DFT results

NbNiZn (space group No. 189) was studied in r2SCAN, where its mean interband ε2 from 800 to 2500 nm equals 37. Within r2SCAN, Li₂AgPbF₈ (space group No. 65) is found to have a net moment of 0.00 μB per atom. Within r2SCAN, Sc₂Hf₃Zn₂ (space group No. 160) is found to have a colour CIELAB (L*) of 80, a colour CIELAB (a*) of -1, a colour CIELAB (b*) of 1 and a colour CIELAB (C*) of 2. BaSrCuZn (space group No. 160) was studied in r2SCAN+rVV10, where its width of hyperbolic range equals 0.00 eV and its mean interband ε2 from 800 to 2500 nm equals 35. LaSnOS₂ (space group No. 129) was studied in r2SCAN, where its states at the Fermi level per eV per atom of its element (La 5d) equals 0.016, its states at the Fermi level per eV per atom of its element (La 4f) equals 0.006, its states at the Fermi level per eV per atom of its element (Sn 5s) equals 0.27, its states at the Fermi level per eV per atom of its element (Sn 5p) equals 0.15, its states at the Fermi level per eV per atom of its element (O 2p) equals 0.028 and its states at the Fermi level per eV per atom of its element (S 3p) equals 0.28. Ta₂RuRh (space group No. 139) was studied in r2SCAN, where its plasma frequency equals 6.66 eV, its rms Fermi velocity equals 5.10 ×10⁵ m/s, its resistivity times mean free path equals 6.22 ×10⁻¹⁶ Ω m², its lowest plasma frequency equals 5.96 eV, its highest plasma frequency equals 6.98 eV and its resistivity times mean free path along best axis equals 5.83 ×10⁻¹⁶ Ω m². Within HSE06, Na₄Ge₂Te₅ (space group No. 2) is found to have a theoretical band gap of 1.74 eV. Within r2SCAN, NiCu3 (space group Imm2) is found to have a shear modulus of 61.4 GPa, a Young's modulus of 165 GPa, a Poisson ratio of 0.35, a density of 9.29 g/cm³, a hydrostatic bulk modulus of 179 GPa and a universal anisotropy index of 0.41. Within r2SCAN+U, KBaUBr₆ (space group No. 163) is found to have an electron mass (in the ab plane) of 11 m_e and an electron mass (along c) of 23 m_e. C₁₅H₁₄N₂O (space group No. 2) was studied in r2SCAN+rVV10 shifted to the HSE06 gap, where its refractive index at long wavelengths equals 1.77, its electronic permittivity equals 3.14, its refractive index at 589 nm equals 1.81, its birefringence at long wavelengths equals 0.241, its birefringence at 589 nm equals 0.265 and its Abbe number equals 27. Within HSE06, LuInF6 (space group Fm-3m) is found to have a theoretical band gap of 7.95 eV. MgHfSe₃ (space group No. 36) was studied in r2SCAN+rVV10, where its energy of formation equals -1.42 eV per atom.